Calculated properties

According to PET-OMat-S (machine-learned potential), the (110) surface of CoAgAl2 (space group P4/mmm) (8.1 Å film) has a surface energy γ of 1.33 J/m².
According to LAK, a (010) slab of ordered Hf₀.₅Zr₀.₅O₂ (space group P2₁/m, No. 11) (3.6-Å-thick slab) (remark: doubtful: it includes the strain energy of another functional's geometry) has a surface energy γ of 1.10 J/m².
At the DFT-PBEsol level, the (11-20) surface of ScAlN2 (space group R-3m) (7.6 Å film) shows a surface energy γ of 2.88 J/m².
At the DFT-PBE level, a (001) slab of MoPt2-type VNi₂ (7.5-Å-thick slab) (remark: doubtful: it includes the strain energy of another functional's geometry) shows a surface energy γ of 2.68 J/m².
At the RPBE level, a (100) slab of Ag₂Se (space group Cmcm, No. 63) (6.8-Å-thick slab) (remark: doubtful: it includes the strain energy of another functional's geometry) shows a surface energy γ of 0.21 J/m².
At the DFT-PBEsol level, the (001) surface of FeB (space group Cmcm) (10.3 Å film) (remark: doubtful: it includes the strain energy of another functional's geometry) shows a surface energy γ of 3.43 J/m².
According to DFT (LDA), the (111) surface of Ta (space group Im-3m) (12.5 Å film) has a surface energy γ of 3.03 J/m². In the lab, Ta (Im-3m) shows a mean surface energy of 2.5 J/m² (solid-vapor, at the melting point).
According to PET-MAD-S 1.6 (machine-learned potential), a (001) slab of orthorhombic SnF₂ (8.2-Å-thick slab) has a surface energy γ of 0.09 J/m².